| Crystal | Symmetry | System | Method | Result |
|---|---|---|---|---|
| Ca2CoPt3Si4 | P-4m2, #115 | - | PBEsol | density of states within about 0.4 eV of the Fermi level 0.464 states/eV per atom; spin polarisation near the Fermi level 5.20 %; largest spin moment on one atom 0.451 μB |
| Hf3AlC2 MAX phase | - | - | TASK | density of states within about 0.4 eV of the Fermi level 0.205 states/eV per atom |
| La6As2SbBi3 | P-1, #2 | P substituting for Bi (P_Bi) (site 2 of 2), 1 in 9 | r2SCAN | density of states within about 0.4 eV of the Fermi level 0.135 states/eV per atom |
| Ni3Au3Te8 | R-3m | - | LDA | density of states within about 0.4 eV of the Fermi level 0.639 states/eV per atom |